Simulation summary

## Sr-Mg-Ga compound SrMg8Ga4 (I4/mmm), oxygen at an interstitial site
r²SCAN results
E_b of one added O atom: 5.34 eV
excess volume of the cell with one added O atom over the pristine cell: -6.9 Å^3
ΔM_tot of the cell on adding one O atom: 0.00 μ_B

## gallium aluminum oxide GaAl3O6 (R-3), native oxygen interstitial
r²SCAN results
E_b of one added O atom: -3.59 eV
excess volume of the cell with one added O atom over the pristine cell: 7.3 Å^3
ΔM_tot of the cell on adding one O atom: 0.00 μ_B

## hafnium titanium nitride Hf2Ti3N4 (P-3m1), oxygen at an interstitial site
revTPSS results
E_b of one added O atom: 4.61 eV
excess volume of the cell with one added O atom over the pristine cell: 1.7 Å^3
ΔM_tot of the cell on adding one O atom: 0.00 μ_B

## In2AsP (P-4m2), oxygen at an interstitial site
r²SCAN+rVV10 results
E_b of one added O atom: 1.51 eV
excess volume of the cell with one added O atom over the pristine cell: 13.5 Å^3
ΔM_tot of the cell on adding one O atom: 0.00 μ_B

## Ti-Mo-Ir compound Ti4MoIr3 (I4/mmm), oxygen at an interstitial site
r²SCAN results
remark: sensitive to the k-mesh
E_b of one added O atom: 2.12 eV

## terbium manganite (TbMnO3) (Pnma), native oxygen interstitial
r²SCAN+U results
remark: 4f moments left out
E_b of one added O atom: -1.65 eV
excess volume of the cell with one added O atom over the pristine cell: 11.0 Å^3
ΔM_tot of the cell on adding one O atom: 0.00 μ_B
magnitude of the relaxation volume of a single O interstitial: 10.99 Å^3

## SrMg5Ge2 (Immm), interstitial O
r²SCAN results
E_b of one added O atom: 4.97 eV
excess volume of the cell with one added O atom over the pristine cell: 6.1 Å^3
ΔM_tot of the cell on adding one O atom: 0.00 μ_B

## Gd2Mo3O12 (P-421m), interstitial O
r²SCAN results
E_b of one added O atom: -1.12 eV
excess volume of the cell with one added O atom over the pristine cell: -1.6 Å^3
ΔM_tot of the cell on adding one O atom: 0.00 μ_B

## CoLa8BaSi6O26 (P3), native oxygen interstitial
r²SCAN+U results
E_b of one added O atom: 0.10 eV
excess volume of the cell with one added O atom over the pristine cell: 4.4 Å^3
ΔM_tot of the cell on adding one O atom: 0.00 μ_B
magnitude of the relaxation volume of a single O interstitial: 4.43 Å^3

## L12 Cu3Ag (Pm-3m), interstitial O
r²SCAN results
E_b of one added O atom: 1.05 eV
excess volume of the cell with one added O atom over the pristine cell: 8.7 Å^3
ΔM_tot of the cell on adding one O atom: 0.00 μ_B

## Fe4Y3HoGe8O28 (P1), native oxygen interstitial
r²SCAN+U results
remark: 4f moments left out
E_b of one added O atom: -1.16 eV
excess volume of the cell with one added O atom over the pristine cell: 10.9 Å^3
ΔM_tot of the cell on adding one O atom: 0.00 μ_B
magnitude of the relaxation volume of a single O interstitial: 10.9 Å^3

## iron oxide Fe23O25 (P-1), native oxygen interstitial
r²SCAN+U results
E_b of one added O atom: 0.45 eV
excess volume of the cell with one added O atom over the pristine cell: 23.7 Å^3
magnitude of the relaxation volume of a single O interstitial: 23.69 Å^3

## aluminum hafnium nitride AlHf4N3 (P6_3/mmc), oxygen at an interstitial site
r²SCAN results
E_b of one added O atom: 4.24 eV
excess volume of the cell with one added O atom over the pristine cell: 1.7 Å^3
ΔM_tot of the cell on adding one O atom: 0.00 μ_B

## ZrSi2-type hafnium disilicide, oxygen at an interstitial site
r²SCAN results
E_b of one added O atom: 1.35 eV
excess volume of the cell with one added O atom over the pristine cell: 14.6 Å^3
ΔM_tot of the cell on adding one O atom: 0.00 μ_B

## Mo-Ni-Rh compound MoNi2Rh (Pmm2), oxygen at an interstitial site
r²SCAN results
E_b of one added O atom: 0.65 eV
excess volume of the cell with one added O atom over the pristine cell: 8.3 Å^3
ΔM_tot of the cell on adding one O atom: 0.91 μ_B

## barium titanium oxide Ba3Ti2O6 (I4/mmm), native oxygen interstitial
r²SCAN results
remark: in a cell of 22 atoms
E_b of one added O atom: 6.17 eV
excess volume of the cell with one added O atom over the pristine cell: -0.2 Å^3